Calculated properties

r2SCAN-D4/SMD//B3LYP-D4 predicts that the aqueous cleavage of the Si-O bond of Si(OSiH3)2(CH3)-OSiH3 (a cluster model of a low-k organosilicate) by water (helped by F⁻) (explicit solvation by 3 further H2O, 1 mol dm⁻³ etchant, by an associative mechanism) (remark: this method missed its lab check) has a G(first intermediate, adduct) − G(separated reactants) at 25 °C of 60.0 kJ mol⁻¹, a Gibbs free energy of TS2 (2 H transfers) relative to the separated reactants at 25 °C of 80.7 kJ mol⁻¹, a relative Gibbs energy of the adduct INT2 (25 °C, separated reactants as zero) of 73.7 kJ mol⁻¹ and a Gibbs energy ΔG at 25 °C of transition state 3 (silicon–oxygen bond cleavage accompanied by hydrogen transfer) referenced to infinitely separated reactants of 75.5 kJ mol⁻¹.
LC-ωPBE-D3(BJ)/SMD//B3LYP-D4 predicts that Si–O bond cleavage in Si(OSiH3)(OH)F-OSiH3 (a cluster model of SiO2) by H3PO4 in aqueous solution (explicit solvation by 3 further H2O, 1 mol dm⁻³ etchant, by an associative mechanism) (remark: this method missed its lab check; a structure keeps a stray imaginary mode) has a G(first intermediate, adduct) − G(separated reactants) at 25 °C of 28.3 kJ mol⁻¹.
PBE0-D3(BJ)/SMD//B3LYP-D4 predicts that the aqueous cleavage of the Si-O bond of Si(OH)3-OH by HF2⁻ with NH4⁺ (reactants plus 3 explicit H2O, preformed etchant complex conc. 1 M, associative mechanism) (remark: this method missed its lab check) has a G(first intermediate, adduct) − G(separated reactants) at 25 °C of 30.9 kJ mol⁻¹.
r2SCAN-D4/SMD//B3LYP-D4 predicts that the aqueous cleavage of the Si-C bond of SiF3-CF3 (a cluster model of a low-k film, as made or after a plasma) by F⁻ (3 further explicit waters, etchant at 1 mol/L, associative path) (remark: this method missed its lab check) has a G(first intermediate, adduct) − G(separated reactants) at 25 °C of -84.2 kJ mol⁻¹, a ΔG(separated reactants → transition state 2) for forming the Si–O bond at 25 °C of -72.0 kJ mol⁻¹, a relative Gibbs energy of the adduct INT2 (25 °C, separated reactants as zero) of -99.8 kJ mol⁻¹, a free energy of transition state 3 relative to the isolated reactants, Si-C rupture and H transfer, 25 °C of 13.8 kJ mol⁻¹ and a relative free energy of the product complex (PC) at 25 °C, with the sum of the isolated reactants set to zero of -179.4 kJ mol⁻¹.